compound & space group & case & theory & remark & result \\
\hline
Ni3Sb2As2 & No. 14 & (0 1 0)-oriented surface, thickness t = 9.5 Å & PBEsol & - & density of states within about 0.2 eV of the Fermi level 0.559 states/eV per atom \\
HfZrAuAg & No. 99 & (1 1 0)-oriented surface, thickness t = 9.8 Å & HSE06 & - & density of states within about 0.2 eV of the Fermi level 0.519 states/eV per atom \\
CaZr4Zn5 & No. 123 & (1 1 0)-oriented surface, thickness t = 4.7 Å & PBEsol & - & density of states within about 0.2 eV of the Fermi level 1.054 states/eV per atom \\
WPt2Ni2 & No. 12 & - & BEEF-vdW & - & density of states within about 0.2 eV of the Fermi level 0.771 states/eV per atom \\
Ag3Cu7 & No. 99 & (1 1 0)-oriented surface, thickness t = 3.9 Å & r2SCAN & doubtful & density of states within about 0.2 eV of the Fermi level 0.264 states/eV per atom \\
FePt4Pd & No. 123 & (1 1 0)-oriented surface, thickness t = 7.7 Å & LDA & - & density of states within about 0.2 eV of the Fermi level 1.412 states/eV per atom; spin polarisation near the Fermi level 0.76 %; largest spin moment on one atom 3.020 μB \\
Ni2Si & Fm-3m & (111) surface, 9.1 Å film & LDA & - & density of states within about 0.2 eV of the Fermi level 0.532 states/eV per atom \\
BaMgGa3 & - & (100) film, about 14 Å thick & r2SCAN & - & density of states within about 0.2 eV of the Fermi level 0.410 states/eV per atom \\